Ti5InGa2 (#140), point defect In_Ti (q = 0) (14-fold site), supercell size: 32 atoms, reference: pure elements / hybrid DFT (HSE06) (remark: doubtful: it includes the strain energy of another functional's geometry) / defect formation energy 0.36 eV
NbVI6 (#162), point defect Li_i (q = 0), supercell size: 24 atoms, reference: pure elements / N12 (remark: doubtful: it includes the strain energy of another functional's geometry) / defect formation energy -1.15 eV
Sc2Rh4Pt2B (#139), point defect Pt_Rh (q = 0), supercell size: 36 atoms, reference: pure elements / DFT (PBEsol) / defect formation energy -0.42 eV
NbWMo2Si8 (I4/mmm), neutral Si-on-Mo antisite, 24-atom cell, from the pure elements / DFT (r2SCAN) / defect formation energy 5.19 eV
Pt2Pd4B (#70), point defect V_B (q = 0), supercell size: 28 atoms, reference: pure elements / PET-OMat-S (machine-learned potential) / defect formation energy 1.51 eV
Ta2W3S9Se (#160), point defect V_W (q = 0) (site 2 of 3), supercell size: 45 atoms, reference: pure elements / r²SCAN+rVV10 / defect formation energy 5.67 eV
Hf2MoN3 (#187), point defect N_i (q = 0), supercell size: 48 atoms, reference: pure elements / DFT (r2SCAN) (remark: doubtful) / defect formation energy 1.92 eV
Ti2CF2, point defect V_Ti (q = 0) in a sheet, supercell size: 45 atoms, reference: pure elements / DFT (r2SCAN) (remark: doubtful) / defect formation energy 3.36 eV
Mg2GeO4 (#70), point defect V_Ge (q = 0), supercell size: 28 atoms, reference: pure elements / TPSS (remark: doubtful: it includes the strain energy of another functional's geometry) / defect formation energy 10.60 eV
Sr4Nb3O10 (#139), point defect V_Sr (q = 0) (12-fold site), supercell size: 34 atoms, reference: pure elements / DFT (r2SCAN) / defect formation energy 2.19 eV
TiPtTe4 (#164), point defect V_Ti (q = 0), supercell size: 24 atoms, reference: pure elements / r²SCAN+SOC (remark: doubtful: it includes the strain energy of another functional's geometry) / defect formation energy 3.21 eV
ScZr12Al3 (#123), point defect V_Zr (q = 0) (site 4 of 5), supercell size: 32 atoms, reference: pure elements / SevenNet-l3i5 (machine-learned potential) / defect formation energy 1.69 eV
ordered Sn0.1875Ge0.8125 (#8), point defect V_Ge (q = 0) (site 4 of 9), Sn-rich case, periodic cell with 32 atoms / DFT-LDA (remark: doubtful: it includes the strain energy of another functional's geometry) / defect formation energy 2.38 eV
CaLaPd5As2 (P4/mmm), neutral Pd interstitial, 36-atom cell, from the pure elements / DFT (PBEsol) / defect formation energy 1.91 eV
ZrRh8Sb2 (#71), point defect H_i (q = 0), supercell size: 33 atoms, reference: pure elements / DFT (PBEsol) / defect formation energy -0.66 eV
ordered PbCd3Se2.5Te1.5 (#1), point defect Se_Pb (q = 0) (next to 4 Se and 1 Te), supercell size: 32 atoms, reference: pure elements / DFT (PBEsol) / defect formation energy 1.30 eV
Cd5HgS3Se3 (#156), point defect V_Se (q = 0) (next to 1 Cd and 3 Hg), supercell size: 48 atoms, reference: pure elements / r²SCAN+D4+SOC (remark: doubtful: it includes the strain energy of another functional's geometry) / defect formation energy 2.29 eV
PtPd4Cu4 (I4/mmm), neutral Cu vacancy, 27-atom cell, from the pure elements / SOGGA (remark: doubtful: it includes the strain energy of another functional's geometry) / defect formation energy 1.86 eV
Co6GaAl5 (#65), point defect Ga_Al (q = 0) (site 3 of 3), supercell size: 36 atoms, reference: pure elements / DFT (PBEsol) / defect formation energy 0.57 eV
LaPdHg (#157), point defect Hg_Pd (q = 0) (next to 6 Hg and 3 La), supercell size: 27 atoms, reference: pure elements / DFT (r2SCAN) / defect formation energy 0.69 eV
In6ReO12 (#148), point defect V_O (q = 0) (3-fold site), supercell size: 38 atoms, reference: pure elements / DFT-LDA (remark: doubtful: it includes the strain energy of another functional's geometry) / defect formation energy 4.46 eV
SnPtO4 (#10), point defect Sn_Pt (q = 0), supercell size: 24 atoms, reference: pure elements / DFT-LDA (remark: doubtful: it includes the strain energy of another functional's geometry) / defect formation energy -3.78 eV
VSb2Se4 (#12), point defect Vac_V (q = 0) (site 2 of 2), supercell size: 28 atoms, reference: pure elements / DFT-LDA (remark: doubtful: it includes the strain energy of another functional's geometry) / defect formation energy 0.22 eV
ordered In0.5Ga0.5P0.125Sb0.875 (#6), point defect V_Sb (q = 0) (site 3 of 7), supercell size: 32 atoms, reference: pure elements / DFT (r2SCAN) / defect formation energy 2.38 eV